Computed values

HSE06 ΔSCF run on SiO2 on Si3N4, N atom (bonded to 1 H at 1.01 Å and 2 Si at 1.71 to 1.75 Å; 5.1 Å from the defect's centre; 2.9 Å into the amorphous Si3N4 from the interface) at an N vacancy (charge -1; 5.8 Å into the amorphous Si3N4 from the interface) in a stack (remark: atoms' shifts narrowly missed their lab check; one small model of the interface) finished: nitrogen 1s binding energy minus its average over the interior of the amorphous Si3N4 lacking the defect = 0.22 eV
RPBE//r2SCAN+rVV10 run on clean (111) facet of Pt, reaction AcOH → OAc* + H* (by O-H scission; AcOH = acetic acid), 1.07 nm² cell (remark: not checked against measurements; its electronic state is in doubt) finished: reaction energy with the products still adsorbed, referenced to the separated reactants = 0.32 eV
r2SCAN + T-matrix and Boltzmann transport run on alpha-Al2O3 in R-3c, interstitial As, charge +3, no free-carrier scattering, 1e20 defects/cm³ (remark: this method missed its lab check on dopants that give free carriers; the defect's scattering is probably a little low) finished: defect contribution to the mean phonon scattering rate at 2 THz = 2.1 ns⁻¹, defect contribution to the mean phonon scattering rate at 3 THz = 13 ns⁻¹, defect contribution to the mean phonon scattering rate at 4 THz = 70 ns⁻¹, defect contribution to the mean phonon scattering rate at 6 THz = 410 ns⁻¹, defect contribution to the mean phonon scattering rate at 8 THz = 340 ns⁻¹, defect contribution to the mean phonon scattering rate at 12 THz = 280 ns⁻¹
ωB97M-V/C-PCM//B3LYP-D4 run on wet chemical oxidation of the Si-Si bond of SiH2(SiH3)-SiH3 (Si cluster model) with aqueous H2O2, 3 further explicit waters, etchant at 1 mol/L, multistep oxidation (remark: this method missed its lab check) finished: ΔG‡ at 25 °C (maximum rise in G from the reactants or any prior minimum) = 144.3 kJ mol⁻¹, common logarithm of the transition-state theory (TST) rate per bond per second in 1 molar etchant at 25 °C = -12.5
scalar-relativistic r2SCAN run on an isolated pair of neutral Li and Ir atoms, lowest electronic state found finished: highest occupied orbital eigenvalue εH at 0.4 Å = -6.81 eV, highest occupied orbital eigenvalue εH at 0.45 Å = -6.36 eV, highest occupied orbital eigenvalue εH at 0.5 Å = -6.03 eV, highest occupied orbital eigenvalue εH at 0.6 Å = -5.60 eV, highest occupied orbital eigenvalue εH at 0.7 Å = -5.35 eV, highest occupied orbital eigenvalue εH at 0.8 Å = -5.17 eV
PBEsol run on 5-atom Ta cluster on bare θ-TaN(0001), ending in Ta, unreacted with the surface (remark: the same calculation in r2SCAN+rVV10 missed its lab check) finished: energy of the heaped or upright form less the flat-lying form = 1.34 eV
r2SCAN run on interstitial La in a-SiOₓ with stoichiometry parameter x = 1.5, charge +1, mean over cells (remark: the glass is a bond-switching model) finished: transition-state total magnetic moment for migration = 0 μB, nearest-neighbor distance of La at the transition state of migration = 1.96 Å, E_strain of the glass (transition state of migration) = 7.25 eV
HSE06 on r2SCAN geometries run on amorphous In-Ga-Zn oxide (In:Ga:Zn = 3:1:1), O atom (bonded to 3 In and 1 Ga; 3.84 Å from the defect) at interstitial H (charge -1; as H on metal; nearest metals Ga at 1.6 Å, Ga at 2.1 Å, Ga at 3.1 Å, In at 3.2 Å and In at 3.2 Å) (remark: such values missed their lab check; a learned potential made the glass; usually not the lowest form at this charge) finished: ¹⁷O C_Q = -3.18 MHz
ωB97X-D3(BJ) run on gaseous GeHEt2, name: diethylhydridogermanium finished: Ge–H interatomic distance (central atom to ligand) = 1.556 Å, Ge–C interatomic distance (central atom to ligand) = 1.969 Å, C–Ge–C interatomic angle = 110 deg, smallest carbon–germanium–hydrogen angle = 109 deg, largest carbon–germanium–hydrogen bond angle = 110 deg
DLPNO-CCSD(T)/CBS//B3LYP-D4 plus ωB97M-V/SMD solvation run on aqueous cleavage of the Si-Si bond of SiH3-SiH3 (a cluster model of silicon) by two HF, 3 further explicit waters, etchant at 1 mol/L, its parts already together, direct path with no adduct (remark: this method missed its lab check; the change with temperature is unreliable) finished: log10 of the pseudo-first-order Eyring rate constant per bond in s⁻¹ at 80 °C and 1 mol/L preassociated etchant = -7.7
r2SCAN+rVV10 run on OH-terminated α-cristobalite SiO2(101) bearing 4.9 single Si–OH groups per square nanometer, O atom (in C7H11HfO2; bonded to H and Hf; accepting an H bond from O, donating an H bond to O) of the adsorbed product of the step O-Hf(MeCp)2(OMe)* + H2O → O-Hf(MeCp)(OH)(OMe)* + MeCpH (earlier: Hf(MeCp)2Me(OMe) binds at O-H and loses Me as CH4), coverage 0.61 per nm² (remark: the product may have lower forms) finished: length of the O–H bond = 0.97 Å, length of the O–Hf bond = 1.95 Å, accepted H-bond length (H···acceptor, O donor) = 1.68 Å, r(H···O) as hydrogen-bond donor = 1.96 Å, height z (z = 0 at the top heavy atom of the adsorbate-free surface) = 1.4 Å
B2GP-PLYP-D3(BJ)//ωB97X-D3(BJ) run on RhCl2⁺ + O + 2e⁻ channel in electron ionization of gaseous RhOCl2 (remark: not checked against measurements; a ground state's spin is unsure) finished: reaction threshold energy from thermochemistry at 0 K = 13.94 eV